Computed values

Q³ α-cristobalite SiO2(101) surface (4.9 SiOH nm⁻²), band of the Si-O stretch of OH bonded to Si (one mode per cell) at the reacting site after the step O-H* + Hf(NEt2)4 → O-Hf(NEt2)3* + HNEt2, 1.6 nm² cell by r2SCAN+rVV10 (remark: such values missed their lab check in r2SCAN+rVV10; the product may have lower forms) => harmonic normal-mode frequency 978 1/cm, harmonic wavenumber after deuteration (H → D) 973 1/cm